Calculated properties

## hexagonal PbAlZr4 (No. 187)
PET-OMAD-S (machine-learned potential) results
cell volume per atom: 21.2 Å³/atom

## monoclinic Mn2CuAgAs2 (No. 6), -0.75% uniaxial strain along [100]
PBE results
density of states N(E) averaged over approximately EF ± 0.4 eV: 0.463 states/eV per atom
maximum atom-resolved spin moment: 3.398 μB
strain energy per atom: 0.280 meV atom⁻¹
uniaxial normal stress (compression negative): -0.496 GPa

## rhombohedral Al3In2PSb4 (No. 160)
PBE results
calculated band-gap energy: 0.00 eV

## monoclinic ordered GeS0.25Se0.75 (No. 6)
PBE results
harmonic mean of the directional hole effective masses: 0.597 m0